Computed values

Crystal, Space group, Functional, Calculated lowest direct bandgap [eV], Calculated SOC-corrected band gap [eV]
Cd2TeSe, P-4m2, DFT-HSE06, 1.32, 1.07